According to DD-PBE0 on HSE06 geometries, the Sr_Hf–Ta_Hf center in hafnium(IV) oxide in Pca2₁ (charge 0, spin 1/2, about C1 symmetry, nucleus: Hf with 7 O at 2.01 to 2.31 Å, 2.08 Å from the atom with the most spin) (remark: this charge is never the stable one; the electron may be partly the host's own; the isotropic part lacks core polarization) has an A_iso(¹⁷⁷Hf) of -24.0 MHz and a ¹⁷⁷Hf anisotropic hyperfine parameter b (A∥ = a + 2b) of -0.92 MHz.